{"compound": "BaAu2SiTe4", "space_group": "I222", "method": "r2SCAN+rVV10 shifted to the HSE06 gap", "refractive index na at 589 nm": 3.88, "refractive index along the b axis at 589 nm": 3.45, "c-axis refractive index at 589 nm": 3.23}
{"compound": "tetragonal Ba1 Bi4 O15 Ti4", "space_group": "I4/mmm", "method": "r2SCAN shifted to the HSE06 gap with spin–orbit coupling", "ordinary refractive index at 589 nm": 2.66, "c-axis refractive index at 589 nm": 2.60}
{"compound": "trigonal F6 K1 Np1 Rb1", "space_group": "P3̄1c", "method": "r2SCAN shifted to the HSE06 gap", "ordinary refractive index at 589 nm": 1.42, "c-axis refractive index at 589 nm": 1.40}
{"compound": "tetragonal KN3", "space_group": "I4/mcm", "method": "r2SCAN shifted to the HSE06 gap", "ordinary refractive index at 589 nm": 1.91, "c-axis refractive index at 589 nm": 1.46}
{"compound": "trigonal Ba2 Cu2 F11 Fe1", "space_group": "P3₂", "method": "r2SCAN+U shifted to the HSE06 gap", "ordinary refractive index at 589 nm": 1.55, "c-axis refractive index at 589 nm": 1.53}
{"compound": "tetragonal Cl1 I5 Tl2 Zr1", "space_group": "I4mm", "method": "r2SCAN+rVV10 shifted to the HSE06 gap", "ordinary refractive index at 589 nm": 2.56, "c-axis refractive index at 589 nm": 2.59}
{"compound": "triclinic C₁₈H₁₆Cl₂N₄Pd", "space_group": "P1̄", "method": "r2SCAN+rVV10 shifted to the HSE06 gap", "index of refraction at 589 nm for light polarized almost perpendicular to the ac-plane": 1.68, "principal refractive index at 589 nm (37° from a)": 1.87, "589 nm refractive index for polarization 26° off the c-axis": 2.01}
{"compound": "orthorhombic Ni1 O9 P3", "space_group": "Pccn", "method": "r2SCAN+U shifted to the HSE06 gap", "refractive index na at 589 nm": 2.29, "refractive index along the b axis at 589 nm": 2.75, "c-axis refractive index at 589 nm": 2.67}